compound & system & method & remark & C 1s binding energy (referenced to the vacuum level of the adsorbate-free surface, calibrated to one measured line) [eV] \\
\hline
hydroxylated m-HfO2(-111) with terminal and bridging OH coverages of 2.3 and 2.3 nm⁻² & C atom (in C8H10O2Ru; bonded to 3 H and C; one of 2 alike) of the adsorbed product of the step Ru(dmbd)(CO)3 → Ru(dmbd)(CO)2* + CO (dmbd = 2,3-dimethylbutadiene), coverage 0.76 × 10¹⁴ cm⁻² & r2SCAN ΔSCF on r2SCAN+rVV10 geometries & its lab check passed, but had no case like this; the product may have lower forms & 289.77 \\
OH-terminated α-cristobalite SiO2(101) bearing 4.9 single Si–OH groups per square nanometer & C atom (in a molecule with no bond to the surface; bonded to 2 H, C and Ru) of intact adsorbed RuCpEt(CO)2, coverage 0.61 × 10¹⁴ cm⁻² & PBEsol ΔSCF on r2SCAN+rVV10 geometries & its lab check passed, but had no case like this & 289.81 \\
OH-terminated anatase TiO2(001) (4.7 terminal OH nm⁻²) & C atom (in CH3O3S; bonded to 3 H and S) of reacted MeSO3H (split into CH3O3S (on Ti) and H (on O)), coverage 0.78 × 10¹⁴ cm⁻² & PBEsol ΔSCF on r2SCAN+rVV10 geometries & its lab check passed, but had no case like this; the real surface's full reconstruction is left out; other products may be lower & 291.52 \\
pristine am-Al2O3 surface & C atom (in C5H7O2; bonded to 3 H and C; one of 2 alike) of reacted acetylacetone (enol) (split into C5H7O2 (on Al) and H (on O)), coverage 0.90 × 10¹⁴ cm⁻² & PBEsol ΔSCF on r2SCAN+rVV10 geometries & one small patch, and a learned potential made the glass; other products may be lower & 291.16 \\